Calculated properties

Q: What does GGA-PBEsol give for Sn$_{3}$SiC$_{4}$ [No. 215]?
A: The density is 6.261 g/cc, the mean distance to the closest neighbouring atom is 2.018 Å, the a-axis lattice constant is 4.858 Å, the mean Si–neighbor distance (4 nearest neighbors) is 1.928 Å and the mean Sn–neighbor distance (4 nearest neighbors) is 2.168 Å.

Q: What does GGA-PBE give for the (10-10) surface of wurtzite GaAs [P63mc] (13.9 Å film) (remark: doubtful: it includes the strain energy of another functional's geometry)?
A: The surface energy σ is 0.48 J/m^2.
In the lab, GaAs (zinc-blende, F-43m) shows a surface energy of 0.86 J/m² ((110) face).